Compound & Theory & Computed least direct gap [eV] \\
\hline
orthorhombic dicalcium germanide & DFT-HSE06 & 0.71 \\